Computed values

When a (001)-oriented surface of tetragonal CaNi2Ge2 [No. 139] (different surface termination, without spin polarization) is calculated with DFT-r2SCAN, the surface energy is 1.22 J/m².

We ran DFT-r2SCAN on a (211)-oriented surface of tetragonal Rh8Pd [No. 139] and found that its surface energy is 2.42 J/m².

We ran DFT-r2SCAN on a (010)-oriented surface of orthorhombic ZnGeAsP [No. 24] and found that its surface energy is 0.88 J/m².

We ran DFT-r2SCAN on a (101)-oriented surface of L10 MnAl and found that its surface energy is 1.61 J/m².

When a (0001)-oriented surface of hexagonal Sc2Fe3Al [No. 194] is calculated with DFT-r2SCAN, the surface energy is 1.99 J/m².

We ran r2SCAN+rVV10 on a (102)-oriented surface of tetragonal Al2BiP [No. 122] and found that its surface energy is 0.79 J/m².

We ran r2SCAN+rVV10 on a (21-1)-oriented surface of α-Li3BO3 and found that its surface energy is 0.79 J/m².

When a (010)-oriented surface of orthorhombic HgZn2SeS2 [No. 36] is calculated with r2SCAN+rVV10, the surface energy is 0.49 J/m².

When a (0001)-oriented surface of rhombohedral AgGa(SeO4)2 [No. 148] is calculated with r2SCAN+rVV10 (remark: may be polar), the surface energy is 1.01 J/m².

When a (100)-oriented surface of cubic SrLa2O4 [No. 227] is calculated with DFT-r2SCAN, the surface energy is 0.83 J/m².

When a (10-17)-oriented surface of rhombohedral Hf4N3 [No. 160] is calculated with DFT-r2SCAN, the surface energy is 1.87 J/m².

We ran DFT-r2SCAN on a (201)-oriented surface of cementite (Fe3C) [No. 62] and found that its surface energy is 2.35 J/m².

When a (01-12)-oriented surface of rhombohedral ScAl2CON [No. 160] is calculated with DFT-r2SCAN, the surface energy is 1.81 J/m².

We ran DFT-r2SCAN on a (100)-oriented surface of cubic Ni7Pd [No. 225] and found that its surface energy is 2.33 J/m².

When a (10-1)-oriented surface of monoclinic Ho2GaSi [No. 11] is calculated with DFT-r2SCAN, the surface energy is 1.01 J/m².

When a (100)-oriented surface of cubic Ti4Cu2O [No. 227] is calculated with DFT-r2SCAN, the surface energy is 2.20 J/m².